crystal  symmetry  system  theory  remark  result
Ge3Si  R3m  -3% biaxial strain in the (10-10) plane  Tersoff (force field)  -  lowest optical phonon at the zone centre (negative if imaginary) 113.7 cm⁻¹
Cd3MgS2Se2  P3m1  -  MACE-MPA-0 (machine-learned potential)  -  lowest optical phonon at the zone centre (negative if imaginary) 30.62 cm⁻¹
orthorhombic SrCa2Cu3O6  Cmmm  -  MACE-MPA-0 (machine-learned potential)  -  lowest optical phonon at the zone centre (negative if imaginary) 91.13 cm⁻¹
tetragonal rutile tin dioxide  -  shear strain of +1.2% between the [001] and [100] directions  rigid-ion Morse (force field)  -  lowest optical phonon at the zone centre (negative if imaginary) 171.3 cm⁻¹
cubic Sn5C3  P-43m  -  DFT (PBEsol)  -  lowest optical phonon at the zone centre (negative if imaginary) 70.04 cm⁻¹
trigonal ordered MgS0.5Te0.5  P3m1  (0001)-plane biaxial strain: +2%, cell clamped out of plane  DFT (PBEsol)  -  lowest optical phonon at the zone centre (negative if imaginary) 31.87 cm⁻¹; mean electronic relative permittivity 5.055; long-wavelength refractive index (mean over directions) 2.248
BaCaZr2O6  Amm2  -  SevenNet-0 (machine-learned potential)  -  lowest optical phonon at the zone centre (negative if imaginary) -48.09 cm⁻¹
trigonal ordered Ga0.75Al0.25N  P3m1  -  MACE-MPA-0 (machine-learned potential)  -  lowest optical phonon at the zone centre (negative if imaginary) 103.2 cm⁻¹
isoferroplatinum (Pt3Fe)  -  -  PW91  not the ground state  lowest optical phonon at the zone centre (negative if imaginary) 78.08 cm⁻¹
zinc-blende InAs  F-43m  -2.4% biaxial strain in the (001) plane  DFT (PBE)  -  lowest optical phonon at the zone centre (negative if imaginary) 204.2 cm⁻¹
tetragonal BePb4SSe4  I4mm  -  PET-MAD-S 1.6 (machine-learned potential)  -  lowest optical phonon at the zone centre (negative if imaginary) -337.4 cm⁻¹
BiP  R3m  -  DFT-LDA  -  lowest optical phonon at the zone centre (negative if imaginary) 118.8 cm⁻¹